First-principles data

compound & case & method & remark & quadrupole coupling C_Q of ¹⁷O [MHz] \\
\hline
reduced-density amorphous InGaZnO$_4$ (ρ = 4.75 g cm⁻³) & O atom (bonded to 1 In, 1 Ga and 1 Zn at 1.83 to 2.12 Å), defect-free, quenched sample 1 & LAK on r²SCAN geometries & such values missed their lab check; a learned potential made the glass; the sign means little, as η is near 1 & -4.81 \\